| crystal | space group | system | theory | remark | ¹⁷O principal hyperfine coupling constant (smallest in magnitude) [MHz] | ¹⁷O A-tensor eigenvalue of intermediate magnitude [MHz] | ¹⁷O principal hyperfine coupling constant (largest in magnitude) [MHz] | core correction A1c to the ¹⁷O Fermi-contact hyperfine coupling [MHz] |
|---|---|---|---|---|---|---|---|---|
| m-hafnium dioxide | - | Ba_Hf-C_O pair, charge +1, spin 1/2, on the O site with 3 Hf at a mean 2.08 Å, about C1 symmetry, nucleus: O with 1 C at 1.40 Å and 3 Hf at 2.23 to 2.40 Å, 1.4 Å from the atom with the most spin | HSE06 | this charge is never the stable one | 0.79 | -0.80 | -53.8 | 13.0 |
| monoclinic ZrO2 | P21/c | Ni on Zr's site, charge +2, spin 1, about C1 symmetry, nucleus: O with 3 Zr at 2.15 to 2.23 Å, 2.57 Å from the atom with the most spin | HSE06 | a lower, rearranged state exists | 35.7 | 36.2 | -148 | 52.5 |
| corundum (aluminium oxide) | - | Zn_Al-V_O pair, charge +2, spin 1/2, about C1 symmetry, nucleus: O with 4 Al at 1.86 to 1.98 Å, 2.69 Å from the atom with the most spin, mean of 2 alike | HSE06 | - | 1.29 | 1.31 | -11.1 | 3.38 |
| HfZrO4 (hafnium zirconate) | Pc | Ta_Hf-Y_Zr pair, polar orthorhombic phase, Hf and Zr in alternate (001) planes, charge -1, spin 1/2, about C1 symmetry, nucleus: O with 1 Hf at 2.09 Å, 2 Zr at 2.17 to 2.21 Å and 1 Ta at 2.27 Å, 2.27 Å from the atom with the most spin | HSE06 | - | 3.00 | 4.37 | -7.03 | 1.64 |